At the r2SCAN level, As-doped ZnTe (F-43m, 6.25% of Te sites substituted, 1.1×10²¹ cm⁻³) (neutral dopants in a periodic supercell, lattice constants fixed at the undoped r2SCAN+rVV10 values, without SOC) (remark: not checked against measurements) shows an rms hole–impurity matrix element times supercell volume at momentum transfer 0.73 Å⁻¹, 0.23 eV from the band edge of 68 eV Å³.